{"formula": "w-AlN", "case": "hafnium–magnesium defect pair (Hf_Al–Mg_Al), charge -1, spin 1/2, about Cs symmetry, nucleus: N with 3 Al at 1.87 to 1.89 Å and 1 Hf at 2.12 Å, 2.12 Å from the atom with the most spin", "xc": "DD-PBE0 on HSE06 geometries", "remark": "rough, as it's sensitive to the k-mesh", "isotropic ¹⁴N hyperfine coupling a [MHz]": 5.96, "axial ¹⁴N hyperfine coupling b (A∥ = a + 2b) [MHz]": 1.28}
{"formula": "single Ir adatom on the diamond(111)–H surface at full termination, one H per top C site", "xc": "rev-vdW-DF2", "remark": "the same calculation in r2SCAN+rVV10 missed its lab check on metal adatoms; it has partly or wholly broken a bond of the surface", "adsorption energy from the free atom (negative if bound) [eV]": -2.437}
{"formula": "InGaZnO4 in the amorphous state", "case": "Zn atom (bonded to 4 O; 2.82 Å from the defect) at an O vacancy holding two H (charge 0; as one H on metal and a hydroxyl; the missing O was bonded to 3 In; nearest metals In at 2.0 Å, In at 2.2 Å, In at 2.3 Å, Zn at 3.0 Å and In at 3.2 Å)", "xc": "LAK on r2SCAN geometries", "remark": "such values missed their lab check; a learned potential made the glass; includes a lasting rearrangement of the glass", "quadrupole coupling C_Q of ⁶⁷Zn [MHz]": 24.0}
{"formula": "γ-InSe:Ge (R3m) with 6.25% of In replaced by Ge (1.1 × 10^21 cm^-3)", "case": "bulk layered crystal, periodic array of neutral dopants, site beside 3 Se and 1 In (in its layer's upper half, along z), at the undoped r2SCAN+rVV10 lattice, site symmetry 3m, no spin-orbit coupling", "xc": "TASK on r2SCAN+rVV10 geometries", "remark": "not checked against measurements; another form is close in energy, and other methods may prefer it; its carriers are neither clearly free nor bound", "shift of the valence band edge on doping (aligned at the host's cores) [eV]": -0.040, "spectral weight kept by the valence band edge [%]": 99, "share of the valence band edge on Ge [%]": 1.2, "spin splitting of the valence band edge (minority minus majority) [eV]": 0.019}
{"formula": "perovskite SrTiO3 with 1 Ba for Sr and 1 Hf for Ti in 8 formula units", "case": "one quasi-random cell, stress-free, space group R3, pseudocubic axes a ≤ b ≤ c", "xc": "DFT-PBEsol", "remark": "not checked against measurements; the cell is polar, so this may be a frozen ferroelectric's response; omits the quantum motion that keeps real SrTiO3 non-polar; includes local shifts around the defects", "ionic polarization from formal charges [μC/cm²]": 17.7}
{"formula": "β-Si3N4(0001) surface with 6.0 NH2 groups and 6.0 NH groups per nm²", "case": "etch step (*N)2SiF2 + HCl(g) + NH3(g) → (*N)SiClF2 + *NH + NH3(g) (HCl breaking the Si-N back bond, with NH3 as the proton's relay; once the site has reacted with 1 HF; the site also has a dative bond to *NH2), 1.50 nm² cell", "xc": "HSE06-D3(BJ)//r2SCAN+rVV10", "remark": "not checked against measurements; a proton is already shared or passed in the adsorbed state", "co-adsorption energy of both molecules before reaction (negative if bound) [eV]": -1.66}
{"formula": "In-Ga-O in the amorphous phase (In:Ga at. ratio 1:2)", "case": "O atom (neighbours Ga at 1.88 Å (which has 5 O), Ga at 2.01 Å (6 O), In at 2.17 Å (6 O), In at 2.34 Å (6 O); 2.69 Å from the defect) at an O vacancy (charge +2; the missing O was bonded to 1 In and 2 Ga; nearest metals Ga at 2.1 Å, In at 2.1 Å, Ga at 2.2 Å, Ga at 2.6 Å and Ga at 3.4 Å)", "xc": "LAK with a full core hole on r2SCAN geometries", "remark": "such values missed their lab check; a learned potential made the glass", "shift of the onset of the O K-edge absorption (relative to the same atom without the defect) [eV]": -0.02, "shift of the centroid of the O K-edge absorption (relative to the same atom without the defect) [eV]": -0.36}
{"formula": "zinc blende GaAs", "case": "nickel atom occupying a gallium lattice site, charge -1, 2 unpaired electrons", "xc": "r2SCAN + T-matrix", "remark": "not checked against measurements; the defect's scattering is probably a little low; a charged defect's resonance can depend on the cell's size; leaves out scattering by the defect's spin or reorientation", "lowest resonant phonon-scattering frequency (sharp or broad, from the scattering phase shifts) [THz]": 1.5}
{"formula": "α-cristobalite SiO2(101) surface with 4.9 single silanol groups per nm²", "case": "band of the Si-O stretch of OH bonded to Si (one mode per cell) at the reacting site before the step O-HfCl(OH)2* + H2O → O-Hf(OH)3* + HCl (earlier: HfCl4 binds at O-H and loses Cl as HCl, then H2O replaces the grafted group's Cl with OH, releasing HCl (twice)), 1.6 nm² cell", "xc": "DFT-PBEsol", "mean length of the stretching bonds [Å]": 1.624}
{"formula": "4H-SiC", "case": "carbon–sulfur defect pair (C_Si–S_C), 4H polytype, charge +1, spin 1/2, on the hexagonal site of C and the quasi-cubic site of Si, about Cs symmetry, nucleus: Si with 4 C at 1.87 to 1.89 Å, 2.61 Å from the atom with the most spin, mean of 2 alike", "xc": "DFT-HSE06", "remark": "the isotropic part lacks core polarization", "principal ²⁹Si hyperfine value (smallest in size) [MHz]": -50.3, "principal ²⁹Si hyperfine value (middle in size) [MHz]": -51.5, "principal ²⁹Si hyperfine value (largest in size) [MHz]": -59.2}
{"formula": "a Ga dangling bond (backed by three N) with added NH2 near the interface of SiO2 on the polar faces of GaN", "case": "0.7 Å into the GaN from interface 1, the Ga face, (0001), of GaN against SiO2", "xc": "HISS", "remark": "one site in one model; a metastable level in HSE06; a lower structure may be missing; the passivant also bonds to other atoms; its depth differs with its charge; the same calculation in HSE06 missed its lab check", "transition level above valence band of GaN (+2/+1) [eV]": 1.32, "transition level above valence band of GaN (+1/0) [eV]": 0.85}
{"formula": "H-terminated Ge(111) (one H per surface Ge atom)", "case": "band of the rock of CH3 bonded to Si (the highest in wavenumber of 3 such; 3 modes per cell) at the reacting site after the step Ge-H* + SiMe3(NMe2) → Ge-SiMe3* + HNMe2, 1.2 nm² cell", "xc": "rev-vdW-DF2", "remark": "the product may have lower forms", "harmonic wavenumber (intensity-weighted mean) [cm-1]": 827}
{"formula": "Ga-site vacancy close to the interface of SiO2 on the polar Al0.25Ga0.75N faces", "case": "3.9 Å into the Al0.25Ga0.75N from interface 2, the N face, (000-1), of Al0.25Ga0.75N against SiO2, at a site bonded to 4 N", "xc": "DFT-HSE06", "remark": "one site in one model; the defect moves or rebonds away from this site; this method missed its lab check", "isotropic N-14 hyperfine coupling of the atom with the most spin (charge state +4) [MHz]": 28.0}
{"formula": "non-crystalline Al2O3 with OH, rearranged, then with 5.4 chlorine per nm² replacing OH", "case": "recoil ejection of AlCl2 from the surface, kick along the outward normal to the group AlCl2 as a whole, which has 2 Al-O bonds to the surface and whose Al lies 1.77 Å below the highest atom, 1.11 nm² cell at 0 K, one trajectory after a recoil of 23.68 eV", "xc": "r2SCAN molecular dynamics", "remark": "a learned potential made the glass", "force pulling the AlCl2 back (at 61.57 fs) [eV/Å]": 3.20, "force pulling the AlCl2 back (at 72.07 fs) [eV/Å]": 1.88, "force pulling the AlCl2 back (at 82.57 fs) [eV/Å]": 0.89, "force pulling the AlCl2 back (at 94.57 fs) [eV/Å]": 0.37}
{"formula": "fluorine-passivated Si(100)-2×1 surface with one fluorine atom on each dimer atom", "case": "etch step (*Si)2(*SiF)SiF + H2O(g) → (*Si)2SiF(OH) + *SiHF (H2O breaking the Si-Si dimer bond), 1.18 nm² cell", "xc": "HSE06-D3(BJ)//r2SCAN+rVV10 with a ωB97M-V cluster correction", "remark": "not checked against measurements", "adsorption energy before reaction (negative if bound) [eV]": -0.55}
{"formula": "monoclinic HfO2(001)/amorphous SiO2 stack", "case": "O atom (bonded to 1 Si at 1.62 Å and 2 Hf at 2.08 to 2.52 Å; 2.8 Å from the defect's centre; 0.2 Å into the monoclinic HfO2 from the interface) at an O vacancy (charge -1; spin moment 1 μB; 0.6 Å into the amorphous SiO2 from the interface) in a stack", "xc": "HSE06 ΔSCF", "remark": "atoms' shifts narrowly missed their lab check; one small model of the interface; the mean of any spin-split line", "core-level O 1s binding-energy shift (relative to the mean line inside the monoclinic HfO2 without the defect) [eV]": 0.00}
{"formula": "polar orthorhombic (Pca21) Hf0.5Zr0.5O2 with Sc on 12.5% of the cation sites and compensating vacancies on 3.12% of the O sites", "case": "clamped to the polar phase's (001) plane at +2% biaxial strain, in its own lowest orientation, one quasi-random Hf14Zr14Sc4O62 cell", "xc": "HSE06 on r2SCAN+rVV10 geometries", "remark": "not checked against measurements", "energy relative to the polar Pca21 film [meV per formula unit]": -12.9}
{"formula": "amorphous indium gallium zinc oxide with an atomic ratio of In:Ga:Zn = 1:2:1", "case": "O atom (of a hydroxyl; neighbours Ga at 1.89 Å (which has 5 O), Zn at 2.00 Å (4 O); H at 0.976 Å; 0.98 Å from the defect) at interstitial H (charge +1; as a hydroxyl; nearest metals Ga at 2.4 Å, Zn at 2.6 Å, Ga at 2.7 Å, Ga at 3.3 Å and In at 3.4 Å)", "xc": "LAK with a full core hole on r2SCAN geometries", "remark": "such values missed their lab check; a learned potential made the glass", "shift of the onset of the O K-edge absorption (relative to the same atom without the defect) [eV]": 2.41, "shift of the centroid of the O K-edge absorption (relative to the same atom without the defect) [eV]": 1.01}
{"formula": "H interstitial in amorphous In-Sn-O (In:Sn = 5:1)", "case": "mean over samples", "xc": "HISS + transition-state theory with r2SCAN prefactors", "remark": "a learned potential made the glass; the activation energy is too high, to judge by measurements on In-Ga-Zn oxides", "log10 of the defect's diffusivity in cm²/s (charge +1, at 100 °C)": -20.5, "log10 of the defect's diffusivity in cm²/s (charge +1, at 200 °C)": -16.4, "log10 of the defect's diffusivity in cm²/s (charge +1, at 300 °C)": -13.8, "log10 of the defect's diffusivity in cm²/s (charge +1, at 400 °C)": -11.9}
{"formula": "adsorbate-free W (110) facet", "case": "C atom (bonded to H, 2 C and Ru, and to W of the surface) of intact adsorbed (2,4-dimethylpentadienyl)(ethylcyclopentadienyl)ruthenium, coverage 0.88 per nm²", "xc": "r2SCAN on r2SCAN+rVV10 geometries", "remark": "partly dissociated, with a bond stretched by over 18%", "Bader charge of C (ground state) [e]": -0.35, "Bader charge of C (with the core hole, counting its charge) [e]": -1.26, "adsorbate's gain of Bader electrons with the core hole (which overstates the charge transfer)": 0.75}
{"formula": "cyclic CH(O)CHCHCHCHCH adsorbed on the Ir(100) surface", "xc": "rev-vdW-DF2", "net Bader charge on the adsorbate [e]": -0.59, "work function change on adsorption (one adsorbate per 1.19 nm²) [eV]": -1.02, "highest harmonic wavenumber of the adsorbate [cm-1]": 3091}
{"formula": "amorphous indium gallium zinc oxide with an atomic ratio of In:Ga:Zn = 10:1:1", "case": "Zn atom (bonded to 4 O; 3.68 Å from the defect) at an O vacancy holding one H (charge +1; as H on metal; the missing O was bonded to 4 In; nearest metals In at 2.1 Å, In at 2.1 Å, In at 2.5 Å, In at 2.9 Å and Zn at 3.7 Å)", "xc": "DFT-r2SCAN", "remark": "such values missed their lab check; a learned potential made the glass", "quadrupole coupling C_Q of ⁶⁷Zn [MHz]": -16.3, "field-gradient asymmetry η": 0.79}
{"formula": "Ga2O3 in the amorphous state", "case": "O atom (bonded to 3 Ga; 3.01 Å from the defect) at interstitial H (charge -1; as a hydroxyl; nearest metals Ga at 2.3 Å, Ga at 2.3 Å, Ga at 2.4 Å, Ga at 2.5 Å and Ga at 2.9 Å)", "xc": "LAK on r2SCAN geometries", "remark": "such values missed their lab check; a learned potential made the glass; metals trap two of the electrons; includes a lasting rearrangement of the glass", "quadrupole coupling C_Q of ¹⁷O [MHz]": 5.64}
{"formula": "surface reaction MoOCl3_ads → MoOCl2_ads + Cl_ads on Mo(110) with 14.3 × 10¹⁴ cm⁻² of preadsorbed Zn", "case": "1.12 nm² cell", "xc": "harmonic transition-state theory on r2SCAN+rVV10//rev-vdW-DF2", "remark": "the same calculation in rev-vdW-DF2 missed its lab check on clean surfaces' barriers; may be too fast, as any rise to the separated fragments isn't counted", "log10 of the forward rate constant in s⁻¹ (200 °C)": 8.4, "log10 of the forward rate constant in s⁻¹ (300 °C)": 9.2, "log10 of the forward rate constant in s⁻¹ (400 °C)": 9.8, "log10 of the reaction probability per collision from the gas (300 °C)": 0.0}
{"formula": "Ga-Zn-O in the amorphous phase (Ga:Zn at. ratio 2:1)", "case": "O atom (neighbours Ga at 1.85 Å (which has 4 O), Ga at 1.92 Å (4 O), Ga at 1.96 Å (5 O); 2.21 Å from the defect) at an O vacancy (charge +2; the missing O was bonded to 3 Ga; nearest metals Ga at 2.0 Å, Ga at 2.2 Å, Ga at 2.4 Å, Zn at 3.1 Å and Ga at 3.1 Å), 1 eV broadening, energy scale calibrated to ZnO's measured peak", "xc": "LAK with a full core hole on r2SCAN geometries", "remark": "such values missed their lab check; a learned potential made the glass", "onset of the O K-edge absorption (where the cross-section reaches 0.25 Mb) [eV]": 532.87, "centroid of the O K-edge absorption (over 528 to 548 eV) [eV]": 538.74, "peak energy of the O K-edge absorption (1st of 2 peaks) [eV]": 534.2, "peak energy of the O K-edge absorption (2nd of 2 peaks) [eV]": 543.0}
{"formula": "Rh(acac)(CO)2* → Rh(CH3C(O)CHC(CH2)O)(CO)2* + H* on Rh(111) with a CH3 precoverage of 6.4 per nm²", "case": "1.57 nm² cell, acac: acetylacetonate", "xc": "rev-vdW-DF2", "remark": "this method missed its lab check on clean surfaces' barriers; the barrier may be too high, as the path starts above the reactants' lowest state; any barrier to entering the layer is left out", "energy of the transition state relative to the gas-phase reactant [eV]": -1.23}
{"formula": "Zn solute at the CSL-matched Mo(110)‖Ru(0001) interface", "case": "one solute atom per 1.05 nm², matched at 15:16 surface cells, rotated by 24.7°, Ru strained by 3% and 0.9%", "xc": "DFT-r2SCAN", "remark": "this method missed its lab check; an idealized interface, with no sites tried inside the Ru", "Rice-Wang change in the work of separation per solute atom (negative if embrittling) (solute on the Ru fracture surface) [eV]": -0.37, "change in the work of separation per area (solute on the Ru fracture surface) [J/m²]": -0.06}
{"formula": "zinc blende GaP", "sg": "#216", "case": "native phosphorus interstitial, charge -1, C2 symmetry, local vibrational mode: the 3rd highest of 4 found about its light atoms, in a phonon gap", "xc": "HSE06 at r2SCAN's lattice", "remark": "its lab check passed, but had no case like this", "harmonic wavenumber (64-site cell, one k-point) [cm-1]": 302}
{"formula": "HfZrO4", "sg": "#7", "case": "strontium atom occupying a hafnium lattice site, net spin 0 μB at charge 0 and 1 μB at charge -1", "xc": "DFT-HSE06", "remark": "one charge is never the lowest (negative U)", "transition level above valence band (0/-1) [eV]": 1.38, "transition level below conduction band (0/-1) [eV]": 4.24}
{"formula": "CoSi", "sg": "#198", "case": "interstitial sulfur, another low site, S next to 3 Co and 2 Si, host Co displaced off the lattice sites, 0.85 Å from the nearest ideal Co site", "xc": "RPBE on rescaled r2SCAN geometries", "remark": "not checked against measurements; the small cell strains the interstitial, raising its energy", "relative energy (above r2SCAN's most stable site, which has S next to 3 Co and 2 Si, host Si displaced off the lattice sites; without zero-point energy) [eV]": 0.15}
{"formula": "Si-Si bond rupture of Si(OH)2-Si under attack by water (with help from H3PO4) in aqueous solution, on an edge of a ten-atom cage of silicon with H caps, as on a (100) face (cluster model)", "case": "3 further explicit waters, etchant at 1 mol/L, associative path", "xc": "PBE0-D3(BJ)/SMD//B3LYP-D4", "remark": "this method missed its lab check; the change with temperature is unreliable", "log10 of the Eyring rate per bond in s⁻¹ (80 °C, 1 mol/L of etchant)": -0.8, "log10 of the Eyring rate per bond in s⁻¹ (160 °C, 1 mol/L of etchant)": -0.5}
{"formula": "zinc-blende InP", "sg": "F-43m", "case": "In on P's site, charge +2, spin 1, about C3v symmetry", "xc": "PBEsol on HSE06 geometries", "remark": "the ground state is unsure", "net spin on all the In atoms [electrons]": 1.23, "net spin on all the P atoms [electrons]": 0.77}